Simulation summary

ferroelectric LiNbO3 (space group R3c), neutral Li-on-Nb antisite, 40-atom cell, from the pure elements by HSE06 (remark: doubtful: it includes the strain energy of another functional's geometry) → E_f 13.16 eV
Sb₂Se (space group P3̄m1), neutral Se self-interstitial, 36-atom cell, Se-rich growth conditions by vdW-DF2 (remark: doubtful: it includes the strain energy of another functional's geometry) → E_f 4.05 eV
CoPtNi2 (space group P4/mmm), neutral Ni vacancy, 32-atom cell, from the pure elements by r²SCAN+rVV10 (remark: doubtful: it includes the strain energy of another functional's geometry) → E_f 1.56 eV
Y3Pt2Zn9 (space group C2/m), neutral Y vacancy (next to 4 Pt and 12 Zn), 28-atom cell, from the pure elements by PET-OMat-S (machine-learned potential) → E_f 2.58 eV
Hf₃ZrS₆Se₂ (space group Pm), neutral vacant Hf site (site 3 of 3), 24-atom supercell, referenced to the pure elements by r²SCAN+D3(BJ) → E_f 7.33 eV
InSbSe₃, neutral vacant Se site (next to 3 In and 3 Sb) in a sheet, 20-atom supercell, referenced to the pure elements by PET-OMat-S (machine-learned potential) → E_f 1.54 eV
Ga₃AlP₂Sb₂ (space group Cmm2), neutral vacant Ga site (site 1 of 2), 32-atom supercell, referenced to the pure elements by LDA (remark: doubtful: it includes the strain energy of another functional's geometry) → E_f 2.65 eV
Cr₂Ir₉Ni (space group P4/mmm), neutral vacant Ir site (site 1 of 4), 48-atom supercell, referenced to the pure elements by PBEsol → E_f 2.50 eV
Na₂Li₂ZrO₄ (space group C2/m), neutral Li self-interstitial, 27-atom supercell, referenced to the pure elements by SCAN+rVV10 (remark: doubtful: it includes the strain energy of another functional's geometry) → E_f 1.47 eV
LiRaAgAs₂ (space group I4̄m2), neutral Ag on the Li site, 25-atom supercell, referenced to the pure elements by PET-MAD-S 1.6 (machine-learned potential) → E_f 1.33 eV
SrSnO₃ (strontium stannate) (space group C222₁), neutral O self-interstitial, 40-atom supercell, referenced to the pure elements by MACE-MPA-0 (machine-learned potential) → E_f 0.08 eV
Cu₃TaS₃Te (space group R3m), neutral vacant S site, 32-atom supercell, referenced to the pure elements by r²SCAN+D3(BJ)-ATM (remark: doubtful: it includes the strain energy of another functional's geometry) → E_f 4.50 eV
Ga₇AlSe₆S₂ (space group P3m1), neutral vacant Se site (site 6 of 6), 48-atom supercell, referenced to the pure elements by r²SCAN+rVV10 → E_f 3.10 eV
Nb₆Mn₃O₁₁ (space group P3̄m1), neutral vacant O site (next to 4 Nb), 40-atom supercell, referenced to the pure elements by PBEsol (remark: not the ground state) → E_f 6.32 eV
PbO (space group I4/m), neutral O vacancy, 24-atom cell, Pb-rich by HSE06 (remark: doubtful: it includes the strain energy of another functional's geometry) → E_f 1.09 eV
Zr₂S₃ (space group P3̄1c), neutral vacant S site, 40-atom cell, Zr-rich growth conditions by PBEsol → E_f 1.27 eV